Simulation summary

| formula | space group | theory | remark | magnetization M [Bohr magnetons per atom] |
|---|---|---|---|---|
| Mn13Ge2I24 | P-31c | r2SCAN+U+rVV10 | the magnetic order is undecided | 0.0 |
| orthorhombic ZnGdCsSe3 | Cmcm | r2SCAN+rVV10 | - | 0.0 |